{"compound": "trigonal RhCaTeO6", "space_group": "P-31c", "method": "DFT-HSE06", "largest unsigned sphere-projected magnetic moment among rhodium sites [μB]": 0.55, "largest unsigned sphere-projected magnetic moment among oxygen sites [μB]": 0.13}